First-principles data

Calculations on the gas-phase dissociative ionization e⁻ + thiophene → C4H3S⁺ (SMILES [c]1ccsc1) + H + 2 e⁻ with PBE0-D3(BJ)//ωB97X-D3(BJ) (remark: not checked against measurements; a ground state's spin is unsure) yield a thermochemical threshold E_th(0 K) of 13.55 eV. With r²SCAN-D4//ωB97X-D3(BJ), we obtain for the gas-phase dissociative electron attachment e⁻ + NbF5(AsH3) → NbF4(AsH3) + F⁻ (remark: not checked against measurements) a thermochemical threshold E_th(0 K) of 2.27 eV. With PBE0-D3(BJ)//ωB97X-D3(BJ), we obtain for the gas-phase dissociative electron attachment e⁻ + GaH2(OtBu) → GaH(OtBu)⁻ + H (remark: not checked against measurements) a thermochemical threshold E_th(0 K) of 1.73 eV. Calculations on the gas-phase dissociative electron attachment e⁻ + TiF4(NHMe2) → TiF4⁻ + HNMe2 with PBE0-D3(BJ)//ωB97X-D3(BJ) (remark: not checked against measurements) yield a thermochemical threshold E_th(0 K) of -0.65 eV. Calculations on electron-attachment-induced GeH3 loss from gas-phase Ge(GeH3)Cl3 giving GeCl3⁻ with B2GP-PLYP-D3(BJ)//ωB97X-D3(BJ) (remark: not checked against measurements) yield a thermochemical threshold E_th(0 K) of -0.84 eV. Calculations on the gas-phase dissociative ionization e⁻ + ZrCl4(NCMe) → ZrCl4⁺ + MeCN + 2 e⁻ (NCMe: acetonitrile) with PBE0-D3(BJ)//ωB97X-D3(BJ) (remark: not checked against measurements) yield a thermochemical threshold E_th(0 K) of 11.82 eV. Calculations on the gas-phase dissociative electron attachment e⁻ + Al(vinyl) → Al⁻ + C2H3 with B2GP-PLYP-D3(BJ)//ωB97X-D3(BJ) (remark: not checked against measurements) yield a thermochemical threshold E_th(0 K) of 3.10 eV. Calculations on dissociative ionization of gaseous AlCl2(NiPr2) by electron impact to give AlCl2, rearranged NiPr2⁺ and 2 outgoing electrons with B2GP-PLYP-D3(BJ)//ωB97X-D3(BJ) (remark: not checked against measurements) yield a thermochemical threshold E_th(0 K) of 9.02 eV. Calculations on electron-attachment-induced PH3 loss from gas-phase Ir(CO)(PH3) giving Ir(CO)⁻ with PBE0-D3(BJ)//ωB97X-D3(BJ) (remark: not checked against measurements; includes a large, rough spin-orbit shift) yield a thermochemical threshold E_th(0 K) of 0.68 eV. With B2GP-PLYP-D3(BJ)//ωB97X-D3(BJ), we obtain for the gas-phase dissociative electron attachment e⁻ + MoCp2Br → MoCpBr + Cp⁻ (remark: not checked against measurements) a thermochemical threshold E_th(0 K) of 2.10 eV. Calculations on the gas-phase ion-pair formation e⁻ + Bi(NMe2) → Bi⁺ + NMe2⁻ + e⁻ with PBE0-D3(BJ)//ωB97X-D3(BJ) (remark: not checked against measurements; a ground state's spin is unsure; an atom's spin-orbit lowering may be too small) yield a thermochemical threshold E_th(0 K) of 8.50 eV. Calculations on the reaction WSF(g) + e⁻ → WS⁻(g) + F(g) with B2GP-PLYP-D3(BJ)//ωB97X-D3(BJ) (remark: not checked against measurements; includes a large, rough spin-orbit shift; a ground state's spin is unsure; spin-contaminated) yield a thermochemical threshold E_th(0 K) of 4.56 eV. With CCSD(T)//ωB97X-D3(BJ), we obtain for the gas-phase dissociative ionization e⁻ + NbO2F → NbO2 + F⁺ + 2 e⁻ (remark: not checked against measurements; some of this molecule's thresholds have a large triples correction) a thermochemical threshold E_th(0 K) of 23.36 eV. With CCSD(T)//ωB97X-D3(BJ), we obtain for the electron-induced heterolytic dissociation IrF(CO)2 → IrF(CO)⁻ + CO⁺ in the gas phase (remark: not checked against measurements) a thermochemical threshold E_th(0 K) of 13.36 eV. With B2GP-PLYP-D3(BJ)//ωB97X-D3(BJ), we obtain for the gas-phase ion-pair formation e⁻ + BH(NEtMe) → BH⁻ + NEtMe⁺ (rearranged) + e⁻ (remark: not checked against measurements) a thermochemical threshold E_th(0 K) of 9.74 eV. With B2GP-PLYP-D3(BJ)//ωB97X-D3(BJ), we obtain for the gas-phase dissociative ionization e⁻ + GeMeI3 → GeI3⁺ + CH3 + 2 e⁻ (remark: not checked against measurements) a thermochemical threshold E_th(0 K) of 10.45 eV. With PBE0-D3(BJ)//ωB97X-D3(BJ), we obtain for the gas-phase ion-pair formation e⁻ + Co(allyl)(CO)2 → Co(allyl)(CO)⁻ + CO⁺ + e⁻ (remark: not checked against measurements; the double hybrid and the other functionals disagree) a thermochemical threshold E_th(0 K) of 14.57 eV. With PBE0-D3(BJ)//ωB97X-D3(BJ), we obtain for dissociative electron ionisation of an isolated HfFCl molecule giving neutral HfF, Cl⁺ and 2 outgoing electrons (remark: not checked against measurements) a thermochemical threshold E_th(0 K) of 18.02 eV. With ωB97M-V//ωB97X-D3(BJ), we obtain for the gas-phase dissociative electron attachment e⁻ + Rh(C5Me5)(CO) → Rh(CO) + C5Me5⁻ (remark: not checked against measurements; a ground state's spin is unsure) a thermochemical threshold E_th(0 K) of 1.51 eV. With r²SCAN-D4//ωB97X-D3(BJ), we obtain for the gas-phase dissociative ionization e⁻ + InH(NEt2) → In(NEt2) + H⁺ + 2 e⁻ (remark: not checked against measurements) a thermochemical threshold E_th(0 K) of 14.74 eV. With CCSD(T)//ωB97X-D3(BJ), we obtain for the reaction NiO(g) + e⁻ → Ni⁺(g) + O⁻(g) + e⁻ (remark: not checked against measurements; some of this molecule's thresholds have a large triples correction) a thermochemical threshold E_th(0 K) of 10.27 eV. With PBE0-D3(BJ)//ωB97X-D3(BJ), we obtain for the gas-phase dissociative electron attachment e⁻ + ScMe2(OH) → ScMe(OH)⁻ + CH3 (remark: not checked against measurements) a thermochemical threshold E_th(0 K) of 2.21 eV. With PBE0-D3(BJ)//ωB97X-D3(BJ), we obtain for the gas-phase dissociative electron attachment e⁻ + GaMe2(nPr) → GaMe2⁻ + nPr (remark: not checked against measurements) a thermochemical threshold E_th(0 K) of 2.04 eV. Calculations on the gas-phase dissociative ionization e⁻ + AlMe3(py) → AlMe3⁺ + pyridine + 2 e⁻ (py: pyridine) with r²SCAN-D4//ωB97X-D3(BJ) (remark: not checked against measurements) yield a thermochemical threshold E_th(0 K) of 9.79 eV. Calculations on dissociative electron ionisation of an isolated BCl3(NH3) molecule giving neutral BCl2(NH3), Cl⁺ and 2 outgoing electrons with ωB97M-V//ωB97X-D3(BJ) (remark: not checked against measurements) yield a thermochemical threshold E_th(0 K) of 18.07 eV. With ωB97M-V//ωB97X-D3(BJ), we obtain for the gas-phase dissociative ionization e⁻ + 1-C4F8 → CF2CFCF2 + CF3⁺ + 2 e⁻ (parent molecule: octafluoro-1-butene) a thermochemical threshold E_th(0 K) of 12.65 eV. With r²SCAN-D4//ωB97X-D3(BJ), we obtain for dissociative electron ionisation of an isolated TiCl3(NH3) molecule into TiCl3⁺, neutral NH3 and 2 outgoing electrons (remark: not checked against measurements) a thermochemical threshold E_th(0 K) of 9.83 eV. With B2GP-PLYP-D3(BJ)//ωB97X-D3(BJ), we obtain for the reaction RuOF2(g) + e⁻ → RuF2⁻(g) + O(g) (remark: not checked against measurements) a thermochemical threshold E_th(0 K) of 2.44 eV. Calculations on the dissociation of an isolated CrO2Cl(NH2) molecule into CrO2(NH2) and Cl⁻ upon capture of a free electron with B2GP-PLYP-D3(BJ)//ωB97X-D3(BJ) (remark: not checked against measurements; the double hybrid and the other functionals disagree; spin-contaminated) yield a thermochemical threshold E_th(0 K) of 1.99 eV. With PBE0-D3(BJ)//ωB97X-D3(BJ), we obtain for the gas-phase dissociative electron attachment e⁻ + SiH2(iPr) → SiH(iPr) + H⁻ (remark: not checked against measurements) a thermochemical threshold E_th(0 K) of 2.31 eV. Calculations on the gas-phase dissociative ionization e⁻ + Ti(NEtMe)4 → Ti(NEtMe)3 + NEtMe⁺ (rearranged) + 2 e⁻ with PBE0-D3(BJ)//ωB97X-D3(BJ) (remark: not checked against measurements) yield a thermochemical threshold E_th(0 K) of 8.53 eV. With ωB97M-V//ωB97X-D3(BJ), we obtain for the SH⁻ + AlCl fragmentation channel in DEA to gaseous AlCl(SH) (remark: not checked against measurements) a thermochemical threshold E_th(0 K) of -0.42 eV.